PBEsol ΔSCF on r²SCAN+rVV10 geometries predicts that a surface Hf atom (bonded to 3 O and 4 F, and to F of the adsorbate; 2.2 Å below the adsorbate-free surface's top heavy atom) beside intact adsorbed CHF3 on fluorinated monoclinic HfO2(-111) surface (18.3 F/nm²) (coverage 0.76 per nm²) (remark: its lab check passed, but had no case like this; the surface is metastable, as it has a lower form; less sure for a transition metal in a compound) has a Hf 4f7/2 binding energy shift relative to the substrate peak of 1.06 eV.